Ra2SrMoO6 in R-3 / HSE06 / theoretical E$_{g}$ 3.61 eV
FeNi$_{3}$Al$_{2}$Si$_{2}$ in #1 / r2SCAN / theoretical E$_{g}$ 0.00 eV
rock-salt LaN / PBE / theoretical E$_{g}$ 0.00 eV
Ra$_{2}$BaUO$_{6}$ in #225 / r2SCAN / theoretical E$_{g}$ 2.34 eV